DFT results

[r2SCAN meta-GGA] Ni2In3Sb (Fmm2): electronic DOS in a window of about ±0.4 eV centered on the Fermi energy = 0.461 states/eV per atom
[HSE06 hybrid DFT] durangite (NaAlAsO4F): formation energy from the elements = -2.35 eV atom⁻¹
[BEEF-vdW] Bi5Sb7 (Cm), (010) surface, 6.6 Å film: calculated VBM–CBM gap = 0.24 eV
[DFT (PBEsol)] NiAs-type AlAs (P6_3/mmc, #194) (remark: doubtful): electronic DOS in a window of about ±0.4 eV centered on the Fermi energy = 0.263 states/eV per atom
[DFT (PBEsol)] Nb3TiC2Sn2 (P3m1), neutral Ti-on-Nb antisite (site 3 of 3), 32-atom cell: electronic DOS in a window of about ±0.4 eV centered on the Fermi energy = 0.538 states/eV per atom
[DFT-LDA] tetragonal Mg3BN3 (P4/mmm, #123), indium-on-boron substitution, 1 out of 8 (remark: doubtful: it includes the strain energy of another functional's geometry): substitution energy E_sub = 4.92 eV
[HSE06 hybrid DFT] trigonal SnGe2Te3 (P3m1, #156): calculated largest gap near E_F = 0.636 eV, calculated energy separation between the highest filled and lowest empty states = 0.636 eV
[HISS] tetragonal ZrNbCu2Si4 (P4mm, #99), titanium-on-zirconium substitution, 1 out of 4: electronic DOS in a window of about ±0.4 eV centered on the Fermi energy = 0.153 states/eV per atom
[PBEsol+DMFT] monoclinic NiSiO3 (C2/c, #15), neutral oxygen vacancy defect (site 3 of 3), 40-atom host supercell: largest screened d-shell local moment in the paramagnetic phase = 1.899 μB, highest instantaneous on-site magnetic moment of the d electrons = 1.925 μB
[BEEF-vdW] rhombohedral Rh4P4Se3S (R3, #146): V/N = 16.7 Å³/atom
[rVV10] Ag2Al2SSe3 (C2), (100) surface, 5.4 Å film (remark: doubtful: it includes the strain energy of another functional's geometry): specific surface energy = 0.90 J/m^2
[DFT-LDA] tetragonal Hf5Se4 (I4/m, #87), iodine-on-selenium substitution, 1 out of 12: electronic DOS in a window of about ±0.4 eV centered on the Fermi energy = 0.488 states/eV per atom
[r2SCAN meta-GGA] tetragonal Ba2CaAu (P4mm, #99), lanthanum-on-barium substitution (9-fold site), 1 out of 16: lattice constant a = 3.915 angstrom, c-axis length = 10.70 angstrom, ⟨d⟩ from the doped site to its 9 NNs = 3.512 angstrom, volume change per atom = -1.316 %
[r2SCAN+SOC] HfRhPtZn (I-4m2), neutral Pt-on-Zn antisite, 32-atom cell: electronic DOS in a window of about ±0.4 eV centered on the Fermi energy = 0.298 states/eV per atom
[r2SCAN meta-GGA] SrPdIn (Pnma), Pt substituting for Pd, 1 in 8: substitution energy E_sub = -0.48 eV
[DFT (PBEsol)] Sn3Si5 (P3m1), Al substituting for Si (site 4 of 5), 20% Al: electronic DOS in a window of about ±0.4 eV centered on the Fermi energy = 0.227 states/eV per atom
[r2SCAN meta-GGA] Ir8Ni (I4/mmm), (110) surface, 11.4 Å film: work function Φ = 5.62 eV
[SOGGA] monoclinic TaTiNi10 (C2/m, #12): electronic DOS in a window of about ±0.4 eV centered on the Fermi energy = 1.013 states/eV per atom, energy of mixing ΔE_mix (reference states: TaNi5 and TiNi5, both in space group Cmmm) = -0.801 meV/atom
[HSE06 hybrid DFT] orthorhombic Cu2HgSnSe4 (Amm2, #38): calculated VBM–CBM gap = 0.00 eV [experimental value: Cu2HgSnSe4 (stannite, I-42m): band gap = 0.17 eV (300 K, direct)]
[DFT (PBEsol)] monoclinic Y2Ga3ScN6 (C2, #5) (remark: doubtful: the cell and its end members may not have kept one structure): energy of mixing ΔE_mix (reference states: Y5ScN6 and Ga5ScN6, both in space group C2/m) = 91.01 meV/atom
[HSE06 hybrid DFT] D022 TiAl3, manganese-on-aluminum substitution (site 1 of 2), 1 out of 27: substitution energy E_sub = 1.00 eV
[r2SCAN+D3(BJ)] tetragonal Hf3GeO8 (I-42m, #121), indium-on-hafnium substitution (8-fold site), 1 out of 12: calculated largest gap near E_F = 4.902 eV, calculated energy separation between the highest filled and lowest empty states = 0.000 eV
[HSE06 hybrid DFT] monoclinic BaRu2O8(110) (C2/m, #12), thickness t = 4.7 Å: largest local magnetic moment (spin contribution) = 0.449 μB
[PET-OMAD-S (machine-learned potential)] SrPdP (I41md), (100) surface, 10.5 Å film: specific surface energy = 0.96 J/m^2